First-principles data

Within r2SCAN+rVV10, an inhibitor layer of aniline (bound by aniline + OH* → C6H6N* + H2O) on a-InGaZnO4 slab with 6.9 surface OH per nm² (1.16 nm² cell, 0.9 molecules per nm²) (remark: one patch of a glass that a learned potential made; sensitive to the site; the slab has a lower form) is found to have a mean N-Ga bond length to the surface of 1.85 Å, a mean Bader charge of the largest adsorbed fragment of a molecule of -0.58 e and a μ_cell(inhibited) − μ_cell(uninhibited), positive for the positive end outward of 0.05 e Å.